Calculated properties

| Compound | Symmetry | Case | Functional | Remark | Result |
|---|---|---|---|---|---|
| a-InZnO (In:Zn = 1:1) | - | Zn atom (bonded to 5 O; to 4 O without the defect; 3.30 Å from the defect) at interstitial H (charge -1; as a hydroxyl; nearest metals Zn at 2.3 Å, In at 2.5 Å, Zn at 2.5 Å, Zn at 2.7 Å and In at 3.0 Å) | DFT (r2SCAN) | not checked against measurements; a learned potential made the glass; it may ionize in a larger cell; metals trap two of the electrons, and in HSE06 such forms are almost never as stable as charge +1; includes a lasting rearrangement of the glass; without the cell's charged background, about 0.2 eV higher per unit of positive charge; with the core hole its sign may differ | initial-state Zn 1s binding-energy shift (relative to its element's mean in the defect-free film) -0.16 eV; initial-state Zn 1s binding-energy shift (relative to the same atom without the defect) -0.17 eV |
| α-In2Se3-type AlGaTe3 QL, atomic order Te-Al-Te-Ga-Te (bottom first) | - | the polar form is the one with its fourfold metal below, in a form that is polar, but stacked as AbBaC, on its own relaxed lattice | DFT (LDA) | not checked against measurements; rough, as the gap is nearly or fully closed; the gap closes away from the polar form, so it's sensitive to the k-mesh; the polar form is unstable | energy relative to the polar form 3.50 meV per 5-atom cell |
| amorphous SiO2 with 4.1 OH/nm² | - | band of the bend of OH bonded to Si (mixed with the motion of the slab's own bonds; the higher in wavenumber of 2 such; one mode per cell) at the reacting site before the step O-H* + SiCl4 → O-SiCl3* + HCl, 1.5 nm² cell | DFT (PBEsol) | such values missed their lab check in r2SCAN+rVV10; one small patch, and a learned potential made the glass; less sure, as it couples to atoms that were held | harmonic wavenumber 852 cm-1 |
| gaseous MnO | - | name: manganese monoxide | binary-encounter-Bethe (BEB) theory on G0W0 levels//ωB97X-D3(BJ) | not checked against measurements | peak total electron-impact ionization cross section 6.19 Å²; electron energy at the peak of the ionization cross section 89 eV |
| GaN | - | Mn–B complex (Mn(Ga)–B(Ga)), charge -1, spin 5/2, about C1 symmetry, nucleus: Ga with 4 N at 1.91 to 1.96 Å, 3.25 Å from the atom with the most spin | PBEsol on HSE06 geometries | the isotropic part lacks core polarization | isotropic ⁶⁹Ga hyperfine coupling a 14.0 MHz; axial ⁶⁹Ga hyperfine coupling b (A∥ = a + 2b) 0.63 MHz |
| rhombohedral YOF | No. 166 | K at the Y position (K(Y)), with the pure elements as reservoirs | hybrid DFT (HSE06) | a hybrid suits this metal reservoir poorly; not checked against measurements | formation energy with Fermi level in mid gap 6.50 eV; most stable charge with Fermi level in mid gap -2 e; formation energy with Fermi level at valence band top (charge +1) 8.46 eV; formation energy with Fermi level at valence band top (charge 0) 9.99 eV; formation energy with Fermi level at valence band top (charge -1) 11.53 eV; formation energy with Fermi level at valence band top (charge -2) 13.14 eV |
| clean Cu(111) | - | N atom (bonded to 2 C and Sn, and to Cu of the surface; one of 2 alike) of intact adsorbed Sn(NMe2)4, coverage 0.67 per nm² | r2SCAN ΔSCF on r2SCAN+rVV10 geometries | not checked against measurements; partly dissociated, with a bond stretched by over 18%; at best metastable, as a reacted form is lower | core-level N 1s binding-energy shift (relative to N bonded to 2 C and Sn in gaseous Sn(NMe2)4, after adding the adsorbate-free surface's work function) -1.36 eV; initial-state part of the N 1s shift (relative to N bonded to 2 C and Sn in gaseous Sn(NMe2)4, after adding the adsorbate-free surface's work function) 1.19 eV; final-state (screening) part of the N 1s shift (relative to N bonded to 2 C and Sn in gaseous Sn(NMe2)4, after adding the adsorbate-free surface's work function) -2.55 eV |
| P_1 on Mo(100) | - | - | DFT (PBEsol) | - | distance to the nearest Mo atom (at its lowest site) 2.45 Å; height above the clean surface's outermost atom (at its lowest site) 1.10 Å; Bader charge (at its lowest site) -0.90 e; magnitude of its Hirshfeld spin moment (at its lowest site) 0.00 μB |
| ceria (CeO2) | Fm-3m | Rh on Ce's site, in the growth that favours it most, with chemical potentials relative to the elements of -0.41 eV for Rh and -8.7 eV for Ce | r2SCAN with HSE06 band edges | not checked against measurements | formation energy with Fermi level at valence band top (charge +6) -3.83 eV; formation energy with Fermi level at valence band top (charge +5) -3.40 eV; formation energy with Fermi level at valence band top (charge +4) -2.23 eV; formation energy with Fermi level at valence band top (charge +3) -0.62 eV; formation energy with Fermi level at valence band top (charge +2) 0.64 eV; formation energy with Fermi level at valence band top (charge +1) 1.36 eV |
| bixbyite Y2O3 | - | Zr–Hf complex (Zr(Y)–Hf(Y)), charge +1, spin 1/2, on the Y site with 6 O at a mean 2.28 Å and the Y site with 6 O at a mean 2.28 Å, about C1 symmetry, nucleus: Hf with 6 O at 2.09 to 2.13 Å, part of the defect, 4.04 Å from the atom with the most spin | hybrid DFT (HSE06) | - | net spin on the atom (in its Voronoi cell) 0.008 electrons; net d spin on the atom (in its PAW sphere) 0.006 electrons |
| vitreous GeO2 | - | reaction Ge-O + NH3 → Ge-NH2 + H-O of one molecule with one Ge-O bond, at one 1.76 Å bond picked as typical, with the attacked Ge bonded to O at 1.76, O at 1.76, O at 1.76 and O at 1.77 Å, and the leaving O to 2 Ge at an angle of 126° to the bond, in the product | r2SCAN+rVV10 | a learned potential made the glass; other bonds change too | distance from the attacked Ge to the leaving O 4.19 Å; distance from the attacked Ge to the molecule's N 1.92 Å; distance from the molecule's N to the transferred H 3.40 Å; distance from the leaving O to the transferred H 0.97 Å |
| gas-phase oxidative addition CuCp + CH3OH → CuH(CH3O)Cp | - | - | transition-state theory with Eckart tunneling on ωB97M-V//ωB97X-D3(BJ) | this method missed its lab check on rates; may be far slower at low pressure | log10 of the rate constant in cm³ molecule⁻¹ s⁻¹ (100 °C, high-pressure limit) -27.0; log10 of the rate constant in cm³ molecule⁻¹ s⁻¹ (200 °C, high-pressure limit) -24.2; log10 of the rate constant in cm³ molecule⁻¹ s⁻¹ (300 °C, high-pressure limit) -22.3; log10 of the rate constant in cm³ molecule⁻¹ s⁻¹ (400 °C, high-pressure limit) -20.9 |